Calculated properties

At the GGA-PBEsol level, a neutral Ti vacancy (site 1 of 4) in Ti2NbCN2 [Amm2] (24-atom cell, from the pure elements) (remark: doubtful: it relaxed to a cell whose proportions differ from the given one's by over 8%) shows a ΔE$_f$ of 4.67 eV.

At the PET-MAD-S 1.6 (machine-learned potential) level, ordered Zn$_{0.6}$Cd$_{0.4}$S$_{0.8}$Se$_{0.2}$ [Cm] shows a ΔE$_f$ of -0.91 eV atom⁻¹.

At the HSE level, the (111) surface of Cs2TiCl6 [Fm-3m] (11.8 Å film) shows a conduction band minimum below the vacuum level of 3.84 eV.

At the LAK level, a nanosheet of Mo$_2$WTe$_6$ shows an IP of 4.77 eV.

According to GGA-PBE, Mn2P2As3Br2Cl [Cm] has a net magnetization of 0.86 Bohr magnetons per atom.

According to MACE-MPA-0 (machine-learned potential), VMoW$_2$O$_{10}$ [Cm] has a G$_H$ of 61.42 GPa, an aggregate Young's modulus Y (VRH) of 162.6 GPa, a highest Γ-point phonon frequency of the simulation cell of 894.4 cm^-1 and a mixing enthalpy with respect to Amm2 MoWO$_5$ and Amm2 VWO$_5$ of -19.75 meV/atom.

At the r²SCAN level, P at the C position ($\mathrm{P_{C}}$) (site 3 of 4) in ordered SnSi$_{1.5}$Ge$_{0.5}$C$_2$ [Cm] (site fraction 1/12) shows a unit-cell edge length a of 6.016 angstrom, a unit-cell edge length b of 3.472 angstrom, a lattice parameter c of 14.51 angstrom, an average distance from the impurity site to the 4 nearest atoms of 2.380 angstrom and an atomic volume change ΔΩ/Ω$_0$ of 3.604 %.

According to GGA-PBEsol, GaAlO$_3$ [R32] has a hole effective mass m$_h$* harmonically averaged over directions of 1.535 m_0.